DFT results

The band of the antisymmetric C-H stretch of CH3 bonded to Al and Rh (2 modes per cell) at the reacting site after the step AlMe3 → AlMe2* + Me* on Rh(111) with no preadsorbed species (simulation cell of 1.0 nm²) was studied in rev-vdW-DF2 (remark: the product may have lower forms), where its mean length of the stretching bonds equals 1.107 Å.
The reaction S-S + CH3OH → S-OCH3 + H-S of one molecule with one S-S bond in non-crystalline GeS2 (scissile homonuclear S–S bond of 2.06 Å, picked for low TS energy, attacked S bound to 1 S and 1 Ge, leaving S bound to 1 S and 1 Ge at an angle of 100° to the bond) was studied in r²SCAN+rVV10 (remark: this method missed its lab check on reaction energies; a learned potential made the glass; other bonds change too), where its reaction energy (from the free gas and the empty glass, negative if favourable) equals 1.12 eV.
Within DFT-r2SCAN, the oxygen self-interstitial adjacent to the oxygen self-interstitial (O(i)–O(i)) in HfO2 [No. 29] (charge -4, at a 3-fold site of O, C1 symmetry, local vibrational mode: the only one found about its light atoms) (remark: its lab check passed, but had no case like this; may lie within the host's longitudinal optical band) is found to have a harmonic wavenumber of 823 cm-1 and a harmonic wavenumber (¹⁸O in place of ¹⁶O at both of the defect's O) of 816 cm-1.
the reaction of the HF2⁻ anion with Si(OSiH3)F2–OSiH3 (model compound for SiO2) that cleaves the Si–O linkage in water (etchant at 1 mol/L, no additional explicit waters, associative path) was studied in ωB97M-V/SMD//B3LYP-D4 (remark: this method missed its lab check; with so few waters the separated reactants lie too high, so the etchant seems too reactive), where its Gibbs energy of the third transition state relative to the separated reactants (Si-O breaks, 25 °C) equals -12.1 kJ/mol and its Gibbs energy of the product complex relative to the separated reactants (25 °C) equals -31.9 kJ/mol.
Within r²SCAN+rVV10//rev-vdW-DF2, MoCl4 adsorbate on tetragonal MoSi2(112) (Si termination) precovered with CH3 at 6.5 nm⁻² (A = 1.24 nm²) (remark: the same calculation in rev-vdW-DF2 missed its lab check on clean surfaces; the surface itself rearranges; the layer rearranges into a higher form than its reference, and a lower one may exist; it may split as it lands; the layer has a lower arrangement that the search missed; may include a further rebuilding of the surface) is found to have a change in adsorption energy from the clean surface (positive if weaker) of 2.03 eV.
polar orthorhombic (Pca21) Hf0.5Zr0.5O2 with Mg on 3.12% of the cation sites and compensating vacancies on 1.56% of the O sites (clamped to the polar phase's (001) plane at +1% biaxial strain, in its own lowest orientation, one quasi-random Zr16Hf15MgO63 cell) was studied in r²SCAN+rVV10, where its volume per cation site equals 33.77 Å³ and its mean in-plane stress (positive if tensile) equals 2.4 GPa.
Within DD-PBE0 on HSE06 geometries, La on Hf's site next to a vacancy of O in HfZrO4 [Pc] (polar orthorhombic phase, Hf and Zr in alternate (001) planes, charge -2, spin 1/2, on the O site with 2 Hf and 1 Zr at a mean 2.11 Å, about C1 symmetry, nucleus: Zr with 6 O at 2.05 to 2.38 Å, 5.06 Å from the atom with the most spin) (remark: not checked against measurements) is found to have a quadrupole coupling eQVzz/h of ⁹¹Zr of -36.4 MHz.
A Zn atom (bonded to 5 O at 1.96 to 2.15 Å) in non-crystalline In-Zn oxide of metal composition In:Zn = 5:1 (defect-free quenched configuration #6) was studied in r²SCAN with semicore states (remark: such values missed their lab check; a learned potential made the glass; the sign means little, as η is near 1), where its quadrupole coupling C_Q of ⁶⁷Zn equals 10.6 MHz.
Within DFT-r2SCAN, interstitial oxygen (O(i)) in zinc blende GaAs (charge -2, Td symmetry, atom: the defect's O, with 4 Ga as neighbours) is found to have a single-atom (Einstein) wavenumber (stiffest axis, with all other atoms held) of 379 cm-1, a single-atom (Einstein) wavenumber (middle axis, with all other atoms held) of 378 cm-1 and a single-atom (Einstein) wavenumber (softest axis, with all other atoms held) of 377 cm-1.
Te_Ag at the (111) CTB in Ag [No. 225] was studied in r²SCAN (VASP), where its Bader charge of Te (on the site nearest the fault plane) equals -0.2 e, its shortest Te-Ag distance (on the site nearest the fault plane) equals 2.976 Å, its displacement of Te off its site (on the site nearest the fault plane) equals 0.00 Å, its Bader charge of Te (far from the fault) equals -0.2 e, its shortest Te-Ag distance (far from the fault) equals 2.974 Å and its displacement of Te off its site (far from the fault) equals 0.00 Å.
the product complex of the gas-phase protolysis Mo(CH2CHCH2)Cp(CO)2 + H2O2 → Mo(OOH)Cp(CO)2 + CH3CHCH2 (multiplicity = 1) was studied in PW6B95-D3(BJ)//ωB97X-D3(BJ) (remark: not checked against measurements), where its enthalpy at 298 K relative to the separated reactants equals -17.5 kJ/mol.
Within rev-vdW-DF2//r²SCAN+rVV10, the reaction Pd* + 2 Cl* + 2 HNMe2(g) → Pd vacancy + Pd(NMe2)2(g) + 2 HCl(g) at a top Pd atom (originally bonded to 4 Cl) on (110)-oriented α-PdCl2 (cell area 1.55 nm²) (remark: r2SCAN+rVV10 missed its lab check on which materials etch) is found to have an overall reaction energy per atom removed of 5.02 eV.